First-principles data

Task: estimate the PBE result for Al12W (Im-3).
Answer: density of states within about 0.4 eV of the Fermi level 0.334 states/eV per atom

Q: What does AM05 give for Zr2HfCN2 (P-3m1)?
A: The density of states within about 0.4 eV of the Fermi level is 0.290 states/eV per atom.

Q: What does LDA give for Sb(Ge) in Pb2GeSn (R3m) (doped with 14.3% antimony)?
A: The density of states within about 0.4 eV of the Fermi level is 0.237 states/eV per atom.

Q: What does r²SCAN give for a neutral Li-on-Cu antisite (site 1 of 2) in LiCu3 (I4/mmm) (32-atom cell) (remark: doubtful)?
A: The density of states within about 0.4 eV of the Fermi level is 0.301 states/eV per atom.

Task: estimate the LDA result for SnGe7C4 (P3m1) (remark: doubtful).
Answer: density of states within about 0.4 eV of the Fermi level 0.164 states/eV per atom

Q: What does r²SCAN give for ThAs (Fm-3m)?
A: The density of states within about 0.4 eV of the Fermi level is 0.553 states/eV per atom.

Task: estimate the r²SCAN result for hexagonal rhenium diboride.
Answer: density of states within about 0.4 eV of the Fermi level 0.200 states/eV per atom

Task: estimate the PBEsol result for V(Ru) (q = 0) (site 1 of 3) in PtRu5 (P-6m2) ((0001)-oriented, in-plane biaxial strain of +1.5%, supercell size 24 atoms).
Answer: density of states within about 0.4 eV of the Fermi level 1.078 states/eV per atom